We ran HSE06-D3(BJ)//r²SCAN+rVV10 on bis(cyclopentadienyl)ruthenium adsorbed on a-TiO$_{2}$ slab with 4.1 surface OH per nm² (slab cell with a surface area of 1.46 nm²) (remark: not checked against measurements; one patch of a glass that a learned potential made) and found that its non-dissociative adsorption energy (negative if bound) is -1.24 eV.